Computed values

At the ωB97M-V//ωB97X-D3(BJ) level, the gas-phase dissociative electron attachment e⁻ + SnMeF → SnMe + F⁻ (remark: not checked against measurements) shows a thermochemical threshold Eth(0 K) of 1.75 eV. At the DFT-LDA level, Y-doped wurtzite Al0.67Sc0.33N with Y on 12.5% of cation sites (zero stress, one Al26Sc16Y6N48 special quasirandom structure (SQS), single-domain) (remark: not checked against measurements) shows an elastic constant C11 of 266 GPa, an elastic constant C12 of 160 GPa, an elastic constant C13 of 137 GPa, an elastic constant C33 of 166 GPa and an elastic constant C44 of 99 GPa.